First-principles data

formula & case & theory & smallest Pd-Pd separation within the cluster [Å] & distance to the nearest surface Si atom [Å] & cluster charge by Bader (QTAIM) partitioning [e] & net spin magnetization of the cluster by Hirshfeld partitioning [Bohr magnetons] & adhesion energy from a single-point free-cluster reference at the supported geometry (positive if bound) [eV] \\
\hline
4-atom Pd cluster on bare CoSi$_{2}$(111), ending in a Si-Co-Si trilayer & lowest flat-lying form & r²SCAN+rVV10 & 2.86 & 2.38 & -1.56 & 0.0 & 16.24 \\